Formula & Symmetry & System & Functional & Result \\
\hline
tetragonal Li2O (lithium oxide) & P4_2/mnm & (110) slab, 9.1 Å thick layer & r2SCAN+D4 & valence band maximum below the vacuum level 3.32 eV \\
Ni8N & Fm-3m & (111) surface, 16.4 Å film & r2SCAN meta-GGA & mean nearest-neighbour (NN) spacing 1.993 Å; z_max − z_min of the slab's atomic positions 14.43 Å; minimum interatomic distance 1.834 Å \\
monoclinic MnRuP4 (manganese ruthenium phosphide) & P2/m & - & v2-sregTM & magnetization M 0.17 μB per atom \\
Na2TlSbI6 & R3 & neutral I vacancy (site 2 of 2), 30-atom cell & optPBE-vdW & net spin magnetisation per cell 1 μ_B; max. atomic spin moment m_s 0.308 μ_B \\